Compound; Symmetry; experiment; Functional; Remark; Result
Pt2Si; I4/mmm; -; r2SCAN, from the Fermi surface; -; mean intraband plasma frequency 7.36 eV
potassium silver telluride KAgTe; P6_3/mmc; -; DFT-r2SCAN; -; electronic dielectric constant 6.68
YCuZnP2; P3m1; -; DFT-r2SCAN; -; average volume per atom 18 Å³ per atom
lithium beryllium arsenide LiBeAs; P4/nmm; -; DFT-r2SCAN; -; theoretical lowest direct bandgap 1.76 eV
cubic cesium lead bromide; Pm-3m; -; r2SCAN+rVV10; -; net spin moment 0.0 μ_B/atom
Sr2SbI; R-3m; -; DFT-HSE06; -; theoretical energy band gap 1.7 eV
fluorite-type scandium dihydride; -; formation enthalpy -200.4 kJ/mol, or -0.6923 eV/atom (CaF2 type, 298 K); DFT-r2SCAN; -; formation energy from the elements -0.7 eV per atom
Cs2AgAlF6; Fm-3m; -; DFT-r2SCAN; without LO-TO splitting; highest phonon wavenumber at q = 0 (without LO–TO splitting) 530 cm-1